DFT results

Within r2SCAN meta-GGA, NASICON-type calcium titanium phosphate is found to have a mean longitudinal optical phonon energy of 83 meV.

Within r2SCAN+rVV10 and r2SCAN, SrIn2P2 [P63/mmc] is found to have a mean longitudinal optical phonon energy of 37 meV.

Within r2SCAN meta-GGA, MgZnGeO4 [P4122] is found to have a mean longitudinal optical phonon energy of 80 meV.

ScSiSe3 [R-3] was studied in r2SCAN+rVV10 and r2SCAN, where its mean longitudinal optical phonon energy equals 35 meV.

LuTa7O19 [P-6c2] was studied in r2SCAN meta-GGA, where its mean longitudinal optical phonon energy equals 80 meV.

ZnTe6O13 [R-3] was studied in r2SCAN meta-GGA, where its mean longitudinal optical phonon energy equals 53 meV.

cadmium diarsenide [I4122] was studied in r2SCAN+rVV10 and r2SCAN, where its mean longitudinal optical phonon energy equals 14 meV.

KCuThS3 [Cmcm] was studied in r2SCAN meta-GGA, where its mean longitudinal optical phonon energy equals 31 meV.

In2TeSe2 [I41md] was studied in r2SCAN+rVV10 and r2SCAN, where its mean longitudinal optical phonon energy equals 19 meV.

Within r2SCAN meta-GGA, Sc2In4O9 [P-3c1] is found to have a mean longitudinal optical phonon energy of 74 meV.

Cu3VTe2S2 [Cmm2] was studied in r2SCAN meta-GGA, where its mean longitudinal optical phonon energy equals 26 meV.

Sr6SbP3 [P21/m] was studied in r2SCAN+rVV10 and r2SCAN, where its mean longitudinal optical phonon energy equals 27 meV.

CaLu2S4 [Pnma] was studied in r2SCAN meta-GGA, where its mean longitudinal optical phonon energy equals 39 meV.

Within r2SCAN meta-GGA, Ni2W(CN)8 [I4/mcm] is found to have a mean longitudinal optical phonon energy of 69 meV.

Ba4Hf3O10 [I4/mmm] was studied in r2SCAN meta-GGA, where its mean longitudinal optical phonon energy equals 64 meV.

Ag2ScInS4 [I-4] was studied in r2SCAN meta-GGA, where its mean longitudinal optical phonon energy equals 35 meV.

rhombohedral β-copper(I) thiocyanate was studied in r2SCAN meta-GGA, where its mean longitudinal optical phonon energy equals 18 meV.

Na2TiOS2 [P21/c] was studied in r2SCAN meta-GGA, where its mean longitudinal optical phonon energy equals 44 meV.

defect chalcopyrite zinc indium telluride was studied in r2SCAN+rVV10 and r2SCAN, where its mean longitudinal optical phonon energy equals 21 meV.

Pr3Sb5O12 [I-43m] was studied in r2SCAN meta-GGA, where its mean longitudinal optical phonon energy equals 48 meV.

PtAsP [P213] was studied in r2SCAN meta-GGA, where its mean longitudinal optical phonon energy equals 32 meV.

Within r2SCAN+U, Bi3CoO7 [Ama2] is found to have a mean longitudinal optical phonon energy of 45 meV.

ScInS2 [R3m] was studied in r2SCAN meta-GGA, where its mean longitudinal optical phonon energy equals 25 meV.

Within r2SCAN meta-GGA, SrAgScS3 [P21/m] is found to have a mean longitudinal optical phonon energy of 35 meV.